Calculated properties

crystal & space group & system & functional & remark & result \\
\hline
MgCdSe$_2$ & I$\bar{4}$2d, tetragonal & - & SCAN+rVV10 & - & direction-averaged hole mass m$_h$ (harmonic mean) 0.410 m0 \\
Na$_2$CdTiO$_4$ & I$\bar{4}$, tetragonal & - & LDA & - & direction-averaged hole mass m$_h$ (harmonic mean) 2.714 m0 \\
Ag$_2$Ga$_2$SeTe$_3$ & C2, monoclinic & - & mBJ & - & direction-averaged hole mass m$_h$ (harmonic mean) 0.319 m0 \\
TlAgMnSnBr$_6$ & R3, rhombohedral & - & r²SCAN & - & direction-averaged hole mass m$_h$ (harmonic mean) 0.783 m0; maximum local spin moment 4.499 μB \\
Ga$_3$Al$_2$As$_2$Sb$_3$ & I$\bar{4}$m2, tetragonal & - & PBEsol+D3(BJ) & doubtful: the gap is so narrow that the bands may be inverted & direction-averaged hole mass m$_h$ (harmonic mean) 0.069 m0 \\
Ba$_2$HfS$_2$Se$_2$ & I4/mmm, tetragonal & - & r²SCAN & doubtful & direction-averaged hole mass m$_h$ (harmonic mean) 0.636 m0 \\
MgSbSe$_2$Br & C2/m, monoclinic & - & WC & - & direction-averaged hole mass m$_h$ (harmonic mean) 1.585 m0 \\
SrScAgSeTe$_2$ & Cmcm, orthorhombic & - & PBEsol & - & direction-averaged hole mass m$_h$ (harmonic mean) 0.256 m0; Voigt–Reuss–Hill shear modulus 26.55 GPa; E$_{Hill}$ 67.46 GPa; Poisson's ratio from the Hill-averaged bulk and shear moduli 0.271; polycrystalline P-wave velocity 3.721 km/s \\
V$_2$CdBr$_6$ & C2/m, monoclinic & - & r2SCAN+D3(BJ) & doubtful & direction-averaged hole mass m$_h$ (harmonic mean) 5.129 m0 \\
BaTlSb & P6$_3$mc, hexagonal & - & vdW-DF3-opt2 & - & direction-averaged hole mass m$_h$ (harmonic mean) 0.484 m0 \\
KRbLi2Te2 & P4mm & - & optB88-vdW & doubtful & direction-averaged hole mass m$_h$ (harmonic mean) 0.744 m0 \\
Te$_2$AsPS & C2/m, monoclinic & - & rVV10 & doubtful & direction-averaged hole mass m$_h$ (harmonic mean) 0.273 m0 \\
SnC$_5$Si$_2$ & I$\bar{4}$, tetragonal & - & GFN1-xTB (tight binding) & - & direction-averaged hole mass m$_h$ (harmonic mean) 0.773 m0; Voigt–Reuss–Hill shear modulus 148.7 GPa; E$_{Hill}$ 370.2 GPa; elastic stiffness constant C$_{11}$ 372.9 GPa; elastic stiffness constant C$_{12}$ 178.3 GPa; elastic stiffness constant C$_{13}$ 169.8 GPa \\
Ba2ZnNAs & P21/m & - & r2SCAN+D3(BJ)-ATM+SOC & - & direction-averaged hole mass m$_h$ (harmonic mean) 0.314 m0 \\
Sr$_2$Ca$_2$SiGe & Imma, orthorhombic & - & r²SCAN & - & direction-averaged hole mass m$_h$ (harmonic mean) 0.420 m0; mixing enthalpy with respect to P4/nmm SrCaGe and P4/nmm SrCaSi 0.022 meV per atom; Poisson's ratio from the Hill-averaged bulk and shear moduli 0.242; polycrystalline P-wave velocity 4.471 km/s; polycrystalline transverse sound velocity 2.609 km/s; Debye temperature from elastic constants 272.7 K \\
KTlI$_2$ & C2/m, monoclinic & - & mTASK & - & direction-averaged hole mass m$_h$ (harmonic mean) 1.349 m0 \\
HfNiGe & F-43m & - & r2SCAN+rVV10 & - & direction-averaged hole mass m$_h$ (harmonic mean) 0.484 m0 \\
Sc$_4$GeO$_8$ & C2/m, monoclinic & - & LDA & doubtful & direction-averaged hole mass m$_h$ (harmonic mean) 6.840 m0 \\
LaY$_2$Ga$_3$N$_6$ & C2, monoclinic & - & SOGGA & doubtful & direction-averaged hole mass m$_h$ (harmonic mean) 1.714 m0 \\
Ca$_6$SiGeN$_6$ & R3, rhombohedral & - & LDA & - & direction-averaged hole mass m$_h$ (harmonic mean) 1.139 m0 \\
In$_7$GaSe$_8$ & Cm, monoclinic & - & r2SCAN+D3(BJ) & - & direction-averaged hole mass m$_h$ (harmonic mean) 0.232 m0 \\
Rb4IrO4 & C2/m & - & PBEsol & doubtful: the gap is so narrow that the bands may be inverted & direction-averaged hole mass m$_h$ (harmonic mean) 7.095 m0 \\
La$_4$N$_2$O$_3$ & C2/m, monoclinic & - & r2SCAN+rVV10 & doubtful & direction-averaged hole mass m$_h$ (harmonic mean) 1.365 m0 \\
Bi$_4$Sb$_2$Se$_9$ & C2/m, monoclinic & - & N12 & - & direction-averaged hole mass m$_h$ (harmonic mean) 0.675 m0 \\
LiTlHgTe$_2$ & C2/m, monoclinic & - & r2SCAN+SOC & - & direction-averaged hole mass m$_h$ (harmonic mean) 0.427 m0 \\
K$_4$Si$_2$As$_3$P & Cm, monoclinic & - & PBEsol+D3(BJ) & - & direction-averaged hole mass m$_h$ (harmonic mean) 0.756 m0; mixing enthalpy with respect to Ibam K$_2$SiP$_2$ and Ibam K$_2$SiAs$_2$ 1.014 meV per atom \\
LaH$_2$I & R$\bar{3}$m, rhombohedral & sheet, N = 2 layers & MGGAC & - & direction-averaged hole mass m$_h$ (harmonic mean) 1.942 m0 \\
CuTeSeCl & P2$_1$/c, monoclinic & sheet, N = 2 layers & r2SCAN+D4 & - & direction-averaged hole mass m$_h$ (harmonic mean) 1.232 m0 \\
W3Se3S2Te & Cm & - & GFN1-xTB (tight binding) & doubtful: it relaxed to a cell whose proportions differ from the given one's by over 8% & direction-averaged hole mass m$_h$ (harmonic mean) 0.541 m0; highest Gamma-point phonon wavenumber of the calculated cell 404.6 1/cm; mixing enthalpy with respect to Cm W$_3$S$_5$Te and Cm W$_3$Se$_5$Te -17.40 meV per atom \\
SrLa2SnO6 & R3 & - & HLE16 & doubtful & direction-averaged hole mass m$_h$ (harmonic mean) 4.609 m0 \\
GaB$_3$N$_4$ & P$\bar{4}$3m, cubic & - & r²SCAN & - & direction-averaged hole mass m$_h$ (harmonic mean) 0.641 m0; mixing enthalpy with respect to F$\bar{4}$3m GaN and F$\bar{4}$3m BN 347.3 meV per atom \\
Ca$_4$GeTe$_4$S & I4, tetragonal & - & PBEsol & - & direction-averaged hole mass m$_h$ (harmonic mean) 0.639 m0; median optical transition energy E$_{med}$ 3.980 eV; mixing enthalpy with respect to I4 Ca$_4$GeS$_5$ and I4 Ca$_4$GeTe$_5$ 25.81 meV per atom \\